Task: estimate the PBEsol on HSE06 geometries result for a Be-on-Al substitution adjacent to a Ti-on-Al substitution in wurtzite AlN in P6₃mc (charge -1, spin 1/2, about Cs symmetry, nucleus: Al with 4 N at 1.85 to 1.90 Å, 3.22 Å from the atom with the most spin, mean of 2 alike) (remark: the isotropic part lacks core polarization).
Answer: ²⁷Al isotropic hyperfine coupling constant 10.5 MHz and ²⁷Al anisotropic hyperfine constant b (A∥ = a + 2b) 0.92 MHz

Q: What does PBEsol on HSE06 geometries give for an Al substitutional adjacent to an O substitutional in cubic diamond (C) (charge -2, spin 1/2, about C1 symmetry, nucleus: Al with 1 O at 1.64 Å and 4 C at 1.81 to 2.21 Å, part of the defect, 2.5 Å from the atom with the most spin) (remark: the isotropic part lacks core polarization)?
A: The ²⁷Al isotropic hyperfine coupling constant is -5.68 MHz and the ²⁷Al anisotropic hyperfine constant b (A∥ = a + 2b) is 1.15 MHz.

Q: What does PBEsol on HSE06 geometries give for the Al vacancy adjacent to an interstitial H atom in theta-Al₂O₃ (charge +1, spin 3/2, on the Al site with 4 O at a mean 1.77 Å, about Cs symmetry, nucleus: Al with 6 O at 1.85 to 2.01 Å, 1.91 Å from the atom with the most spin, mean of 2 alike) (remark: the isotropic part lacks core polarization)?
A: The ²⁷Al isotropic hyperfine coupling constant is -7.86 MHz and the ²⁷Al anisotropic hyperfine constant b (A∥ = a + 2b) is 0.39 MHz.

Task: estimate the HSE06 result for an Al-on-Y substitution adjacent to the O vacancy in cubic Y₂O₃ (charge -1, spin 1/2, on the Y site with 6 O at a mean 2.28 Å, about C1 symmetry, nucleus: Al with 2 O at 1.80 to 1.81 Å, part of the defect, 3.31 Å from the atom with the most spin) (remark: the isotropic part lacks core polarization).
Answer: ²⁷Al isotropic hyperfine coupling constant -117 MHz and ²⁷Al anisotropic hyperfine constant b (A∥ = a + 2b) 16.6 MHz